Computed values

Task: estimate the optB88-vdW result for In1 Sb2 Sn1 (space group P4/mmm) ((001) plane strained biaxially by -3%, remaining dimensions unchanged) (remark: doubtful: the k-mesh, or the interpolation on it, may be too coarse).
Answer: DOS near EF (about ±0.2 eV) 0.546 states/eV per atom and average Fermi velocity 8.387 10⁵ m/s

Q: What does LDA give for PdCu2Al3 (space group P4/mmm) (remark: doubtful: it includes the strain energy of another functional's geometry)?
A: The heat of formation is -0.44 eV atom⁻¹.

Task: estimate the PBEsol result for Mo1 Nb1 Ni1 Ru1 (space group F-43m).
Answer: unit cell dimension a 6.095 Å, crystal density 10.22 g/cc and mean NN distance 2.639 Å

Q: What does HSE06+D3(BJ) give for C18H10Cl2O2S2 (space group P21/c)?
A: The theoretical bandgap energy is 1.91 eV.